Cs7KCd4Pb4 (Cm), middle pair | HSE06 hybrid DFT | calculated widest gap near the Fermi level: 0.509 eV | calculated gap between filled and empty levels: 0.509 eV | interaction energy of the pair (negative for attraction): -0.010 eV
cesium nickel bromide (CsNiBr₃) (P6₃/mmc), (11-20) surface, thickness t = 14.8 Å | DFT (PBEsol) | electron affinity: 4.66 eV